First-principles data

| Compound | Case | Theory | Remark | Result |
|---|---|---|---|---|
| the reaction Mo((CH3)3CN)2(N(CH3)2)2* → Mo((CH3)3CN)2(N(CH3)2)* + N(CH3)2* on Si-terminated tetragonal MoSi2(112) precovered with 3.6 I per nm² | 1.65 nm² cell | harmonic transition-state theory on r2SCAN+rVV10//rev-vdW-DF2 | the same calculation in rev-vdW-DF2 missed its lab check on clean surfaces' barriers; no saddle was found on the path; may be too fast, as any rise to the separated fragments isn't counted | log10(k_f/s⁻¹) at 200 °C 3.1; log10(k_f/s⁻¹) at 300 °C 5.0; log10(k_f/s⁻¹) at 400 °C 6.4 |
| reaction Pt(CH3)3(Cp)* → Pt(CH2)(CH3)2(Cp)* + H* on Si-terminated PtSi(011) (axes b < a < c) precovered with 5.7 I per nm² | surface cell area 1.58 nm² | harmonic transition-state theory on optB88-vdW//rev-vdW-DF2 | the same calculation in rev-vdW-DF2 missed its lab check on clean surfaces' barriers; the surface itself rearranges; may be too fast, as any rise to the separated fragments isn't counted | log10(k_f/s⁻¹) at 200 °C -13.1; log10(k_f/s⁻¹) at 300 °C -8.9; log10(k_f/s⁻¹) at 400 °C -5.8 |
| hfac loss from BOC(CF₃)(CHC(CF₃)(O))* to give B* and hfac* on Ir(100) | hfac: hexafluoroacetylacetonate | harmonic transition-state theory on optB88-vdW//rev-vdW-DF2 | the same calculation in rev-vdW-DF2 missed its lab check on barriers | log10(k_f/s⁻¹) at 200 °C 1.0; log10(k_f/s⁻¹) at 300 °C 3.0; log10(k_f/s⁻¹) at 400 °C 4.5; log10 k_b (s⁻¹ per site, unit coverages) at 300 °C 3.0 |
| elementary step CH₂CHCHCH₂* → CH₂CHCHCH* + H* at the Hf/N-terminated (100) surface of HfN | - | harmonic transition-state theory on rev-vdW-DF2 | this method missed its lab check on barriers | log10(k_f/s⁻¹) at 200 °C -3.4; log10(k_f/s⁻¹) at 300 °C -0.4; log10(k_f/s⁻¹) at 400 °C 1.6; log10 k_b (s⁻¹ per site, unit coverages) at 300 °C 5.4; log10 of the reactive uptake coefficient per gas-surface collision at T = 300 °C 0.0 |